DFT results

| crystal | symmetry | case | theory | remark | strain energy per atom [meV per atom] |
|---|---|---|---|---|---|
| Co3Pd5 | No. 123 | -3% biaxial strain in the (001) plane | r2SCAN | doubtful | 22.01 |